Simulation summary

According to HSE06, the point defect Hᵢ⁰ in Cd1 Mg2 O4 Zn1 in Cm, No. 8 (32-atom cell, from the pure elements) (remark: doubtful: it includes the strain energy of another functional's geometry) has an E_f of 1.34 eV.
According to PBEsol, the point defect Va_Ag⁰ in Ag1 Au5 Ga1 in P4/mmm, No. 123 (28-atom cell, from the pure elements) has an E_f of 0.70 eV.